Computed values

organosilica glass (SiCOH) with equimolar CH3 and Si (model composition Si₂₂C₂₂O₃₃H₆₆), one NO molecule, guest in the most stable position of one cell, its centre 2.64 Å from the nearest atom of the empty glass, nearest guest–host pair N–H at 2.49 Å by PBE0-D3(BJ) on r2SCAN+rVV10 geometries (remark: not checked against measurements; the glass is a bond-switching model; the search can miss sites where the gas takes an electron or reacts) -> ΔE_sol (free gas → dissolved state, negative if exothermic) -0.21 eV
atom of tungsten replacing nickel at the coincidence interface joining the (110) face of NiAl to the (0001) face of ruthenium, one solute per 0.93 nm² of interface, lattice-matched at 8:15 surface cells with a 30° twist, mismatch strain of -0.2% and -2.2% taken up by Ru by RPBE (remark: the same calculation in r2SCAN missed its lab check; an idealized interface, with no sites tried inside the Ru; the conductor would break within itself first) -> free-surface minus interface segregation energy per solute atom (Rice-Wang, negative = embrittling), with the solute on the Ru fracture surface 1.15 eV
TaN (tantalum nitride) [Fm-3m, cubic] by PBEsol + non-self-consistent spin-orbit coupling on rescaled r2SCAN geometries (remark: not checked against measurements) -> bulk ballistic conductance per unit area along [100] at 300 K 1.41 ×10¹⁵ S/m²
ZnS (zinc sulfide) [P6₃mc, hexagonal], (0001) cleavage, wurtzite, cleaved between planes 2.34 Å apart, Zn-terminated on one face and S-terminated on the other by r2SCAN -> number of broken bonds per unit area 8.0 per nm², longitudinal stiffness coefficient C_nnnn along the plane normal n 151 GPa
monoclinic hafnium oxide, complex formed by In at the Hf position and Y at the Hf position (In(Hf)–Y(Hf)), charge -1, spin 1/2, about C1 symmetry, nucleus: Hf with 7 O at 2.03 to 2.24 Å, 2.13 Å from the atom with the most spin by PBEsol on HSE06 geometries (remark: this charge is never the stable one; the isotropic part lacks core polarization) -> ¹⁷⁷Hf Fermi contact hyperfine interaction -13.4 MHz, ¹⁷⁷Hf dipolar HFC A_dip (A∥ = A_iso + 2A_dip) -0.03 MHz
reaction Rh(C2H4)2(Cp)* → Rh(C2H4)2* + (Cp)* on Rh(111) precovered with 7.6 CO per nm², 1.57 nm² of surface per periodic cell by harmonic transition-state theory on optB88-vdW//rev-vdW-DF2 (remark: the same calculation in rev-vdW-DF2 missed its lab check on clean surfaces' barriers; DFT didn't follow the whole path; may be too fast, as any rise to the separated fragments isn't counted) -> log10 k_fwd (s⁻¹) at 200 °C 6.3, log10 k_fwd (s⁻¹) at 300 °C 7.3, log10 k_fwd (s⁻¹) at 400 °C 8.1
reaction Mo(CH3C(CH2)(CH3)N)((CH3)3CN)(N(CH3)2)2* → Mo((CH3)3CN)(N(CH3)2)2* + CH3C(CH2)(CH3)N* on Mo/Si-terminated tetragonal MoSi2(110) by optB88-vdW//rev-vdW-DF2 (remark: this method puts whole depositions too far uphill) -> surface reaction energy ΔE, each adsorbate in its own cell -1.32 eV
otherwise saturated H/Si(001)-(2×1) surface, reaction GeCl3* + H* → GeCl2* + HCl(g) (elimination from an adsorbed fragment; the group's Cl leaves with the other site's H) at neighbouring atoms of two dimers in one row (Ge-GeCl3 and Ge-H), calculated in a cell of 2.36 square nanometers by rev-vdW-DF2//r2SCAN+rVV10 (remark: not checked against measurements; its electronic state is in doubt; the path's product lies well above the lowest) -> reverse barrier from the adsorbed products -0.04 eV
HfZrO₄ (HZO) [Pc, monoclinic], complex formed by Y at the Hf position and Y at the Zr position (Y(Hf)–Y(Zr)), polar orthorhombic phase, Hf and Zr in alternate (001) planes, charge 0, atom: Y with 8 O at 2.15 to 3.03 Å, part of the defect by r2SCAN -> ground-state Bader charge of Y 2.24 e
P-substituted ZnO (P63mc, Zn-site dopant fraction 1.39%, dopant density 5.9×10²⁰ cm⁻³), neutral impurities periodically arranged on sites of 3m symmetry, undoped crystal's r2SCAN cell dimensions, no spin-orbit interaction by LAK on r2SCAN geometries (remark: not checked against measurements) -> scattering potential of the dopant for conduction electrons (product of cell volume and r.m.s. matrix element, wave vector change 0.40 Å⁻¹, 0.54 eV from the band edge) 160 eV Å³
In on Al's site near the interface of Al2O3 on As-terminated In0.5Ga0.5As(001), 5.1 Å from the upper As-terminated (001) face of In₀.₅Ga₀.₅As, interface 1, into amorphous Al₂O₃, 5 O bonded by r2SCAN (remark: one site in one model; shallow levels aren't counted) -> lowest-energy charge state over the entire In₀.₅Ga₀.₅As bandgap 0.00 e
amorphous GaZnO_x (Ga/Zn = 1/1), O atom (neighbours Ga at 1.81 Å (which has 4 O), Zn at 1.87 Å (3 O), Zn at 1.93 Å (4 O); 3.08 Å from the defect) at an O vacancy (charge +2; the missing O was bonded to 3 Ga; nearest metals Ga at 1.8 Å, Ga at 2.2 Å, Ga at 2.5 Å, Zn at 2.9 Å and Zn at 3.8 Å) by r2SCAN (remark: such values missed their lab check; a learned potential made the glass; includes a lasting rearrangement of the glass) -> C_Q(¹⁷O) 5.23 MHz, EFG asymmetry parameter η 0.66
Mn diffusion in Cu (bulk) by RPBE+D4 (remark: the same calculation in r2SCAN missed its lab check) -> overall diffusion activation energy (migration plus any defect formation) 2.46 eV
am-Al₂O₃ with a surface OH concentration of 7.2 per nm², surface Al atom (bonded to 4 O, and to O of the adsorbate; 1.8 Å below the adsorbate-free surface's top heavy atom) beside intact adsorbed Hf(OiPr)4, coverage = 0.45/nm2 by r2SCAN ΔSCF on r2SCAN+rVV10 geometries (remark: its lab check passed, but had no case like this; one small patch, and a learned potential made the glass; the surface is metastable, as it has a lower form) -> XPS chemical shift of Al 2p3/2 from the substrate component 0.30 eV, Al 2p3/2 initial-state shift vs. the substrate line 0.29 eV, Al 2p3/2 final-state shift vs. the substrate line 0.01 eV
Si–H bond scission by HF(aq) in the Si(SiH₃)₃–H cluster model of Si, 1 extra explicit H2O, 1 M etchant, direct path, no adduct by B3LYP-D4/C-PCM (remark: this method missed its lab check) -> ΔG at 25 °C from the lower to the upper of the two points defining the ωB97M-V barrier 171.8 kJ/mol
gaseous Si(O)H, name: hydridooxosilicon by G0W0@ωB97X-D3(BJ)//ωB97X-D3(BJ) (remark: not checked against measurements) -> IE of occupied level 7, numbered from the top with degenerate levels merged 16.4 eV, IE of occupied level 8, numbered from the top with degenerate levels merged 17.3 eV, IE of occupied level 9, numbered from the top with degenerate levels merged 29.0 eV
c-boron arsenide, Ta at the B position (Ta(B)) by r2SCAN with HSE06 band edges (remark: unreliable, as a larger cell changes the relaxation energy greatly) -> relaxation energy for electron capture in charge state +1 0.09 eV
Nb (niobium) [Im-3m, cubic], B in an interstitial position (Bᵢ), minimum-energy position, CN = 6 (B–Nb), via dissociation of B₂H₆ into dissolved B and free H₂ by r2SCAN (remark: this method missed its lab check on heats of solution) -> dissolution energy neglecting zero-point vibrations 0.05 eV, ZPE-corrected solution energy -0.28 eV
clean W(110), intact adsorbed H2O2, coverage = 0.88/nm2 by r2SCAN on r2SCAN+rVV10 geometries (remark: at best metastable, as a reacted form is lower) -> Φ (with adsorbate) 4.86 eV
amorphous InZnO_x (In/Zn = 1/1), Zn atom (neighbours O at 1.91, 1.94, 2.16 and 2.26 Å; nearest metal Zn at 2.87 Å; 1.75 Å from the defect) at an O vacancy (charge +2; the missing O was bonded to 3 In and 1 Zn; nearest metals Zn at 1.8 Å, In at 2.5 Å, In at 2.7 Å, In at 2.7 Å and Zn at 3.0 Å) by HSE06 on r2SCAN geometries (remark: such values missed their lab check; a learned potential made the glass; includes a lasting rearrangement of the glass) -> ⁶⁷Zn NQCC (C_Q) 44.4 MHz, EFG asymmetry parameter η 0.83
formation of RhH(SH)Cl₃ from RhCl₃ and H₂S by gas-phase oxidative addition by PBE0-D3(BJ)//ωB97X-D3(BJ) (remark: the same calculation in ωB97M-V missed its lab check on transition metals' reaction enthalpies; a ground state's spin is unsure; a species has a lower, rearranged form) -> ΔrH(298 K) -20.8 kJ/mol
Si–Si bond cleavage by aqueous OH⁻ at the (111)-like Si(OH)-Si corner site of the H-terminated Si10 cage cluster, 3 extra explicit H2O, [etchant] = 1 M, associative pathway by ωB97M-V/SMD//B3LYP-D4 (remark: this method missed its lab check) -> Gibbs free energy barrier at 25 °C (largest rise from the reactants or any preceding minimum) 57.6 kJ/mol, log10 of the pseudo-first-order Eyring rate constant per bond in s⁻¹ at 25 °C and 1 mol/L etchant 2.7, log_10 of the second-order transition-state theory rate constant per bond in M⁻¹ s⁻¹ (25 °C, dilute limit) 5.9
4H-SiC [P63mc], Al on Si's site next to interstitial C, 4H polytype, charge +3, Cs symmetry, atom: the defect's Al, with 5 C and 2 Si as neighbours by r2SCAN (remark: further local modes may be missing) -> Einstein frequency along the stiffest axis (all other atoms fixed) 578 1/cm, ν̃_E (intermediate-stiffness axis, all other atoms fixed) 456 1/cm, ν̃_E (softest axis, all other atoms fixed) 328 1/cm
amorphous In-Ga-Zn oxide (In:Ga:Zn = 1:3:6), O atom (bonded to 1 In, 1 Ga and 1 Zn; 2.88 Å from the defect) at an O vacancy (charge +2; the missing O was bonded to 1 Ga and 3 Zn; nearest metals Zn at 2.0 Å, Zn at 2.1 Å, Zn at 2.1 Å, Ga at 2.5 Å and Zn at 3.2 Å) by LAK on r2SCAN geometries (remark: such values missed their lab check; a learned potential made the glass) -> C_Q(¹⁷O) 4.59 MHz
clean (2 × 1) Si(001) surface, band of the As-H stretch of AsH2 bonded to Si (the higher in wavenumber of 2 such; one mode per cell) at the reacting site after the step AsH3(g) → AsH2* + H* (at the two atoms of one dimer (bare Si and bare C)), cell covering 2.4 square nanometres by rev-vdW-DF2 (remark: not checked against measurements; the product may have lower forms) -> infrared intensity per cell for polarization perpendicular to the surface 0.8 km/mol
the reaction BH3* → BH2* + H* on Ir(111) precovered with 3.1 acac per nm², 1.61 nm² cell, acac: acetylacetonate by r2SCAN+rVV10//rev-vdW-DF2 (remark: the same calculation in rev-vdW-DF2 missed its lab check on clean surfaces' barriers; an adsorbed state may be short-lived; the layer has a lower arrangement that the search missed; the search may have missed a lower arrangement of the layer; no saddle was found on the path; further bonds break past the saddle; the top lies below the separated reactants or products) -> barrier along the proposed path, relative to the adsorbed reactant 0.07 eV
surface reaction SiH(CH₃)₃_ads → SiH(CH₃)₂_ads + CH₃_ads on Ru(0001) with an O precoverage of 9.8 × 10¹⁴ atoms/cm², 1.02 nm² of surface per periodic cell by RPBE//rev-vdW-DF2 (remark: the barrier may be too high, as the path starts above the reactants' lowest state; the layer rearranges into a higher form than its reference, and a lower one may exist; DFT didn't follow the whole path) -> Ea from the adsorbed reactant 2.06 eV
MgO (magnesium oxide), Co at the Mg position (Co(Mg)), defect charge of +1 by PBEsol (partly with r2SCAN force constants) + T-matrix (remark: not checked against measurements; the defect's scattering is probably a little low; a charged defect's resonance can depend on the cell's size) -> lowest phonon scattering resonance frequency (sharp or broad) from phase-shift analysis 11 THz
AlN (aluminum nitride), complex formed by Ge at the Al position and Sc at the Al position (Ge(Al)–Sc(Al)), charge 0, spin 1/2, about C1 symmetry, nucleus: Sc with 4 N at 2.05 to 2.10 Å, part of the defect, 2.86 Å from the atom with the most spin by r2SCAN on HSE06 geometries (remark: this charge is never the stable one) -> local spin population from Voronoi analysis 0.195 electrons
lone Al adatom on free-standing phosphorene-like (puckered) monolayer SnS by r2SCAN+rVV10 + spin-orbit coupling (remark: the same atoms are lower as another defect; an unsure charge correction; such values missed their lab check) -> transition level ε(-/2-) measured from the VBM 2.22 eV, transition level ε(-/2-) measured down from the CBM -0.43 eV, vacuum-aligned ε(-1/-2) -2.74 eV
Mo/o-Hf₀.₅Zr₀.₅O₂/Mo stack in short circuit ((001)-oriented Pca2_1 film, (110)-oriented metal), film 8 cation planes thick, ordered alloying, bcc Mo at the film's in-plane lattice constant, sharp monodomain, cubic fluorite reference for P, P oriented bottom to top, one H interstitial between cation planes 7 and 8 (bottom-up count), one per 79 Å², neutral supercell, planes counted from the interface at the tail of the polarization by r2SCAN+rVV10 (remark: not checked against measurements) -> shift of the local bands in cation layer 7 caused by the defect, measured from the Fermi energy 0.26 eV, shift of the local bands in cation layer 8 caused by the defect, measured from the Fermi energy 0.12 eV
SiO2 on Si3N4, N atom (bonded to 3 Si at 1.71 to 1.78 Å; 3.2 Å from the defect's centre; 0.8 Å into the amorphous SiO2 from the interface) at an N vacancy with added Cl (charge 0; 1.9 Å into the amorphous SiO2 from the interface) in a stack by r2SCAN ΔSCF on HSE06 geometries (remark: atoms' shifts narrowly missed their lab check; one small model of the interface; atoms move off their sites) -> ΔBE (N 1s, same atom, with defect minus without) 1.09 eV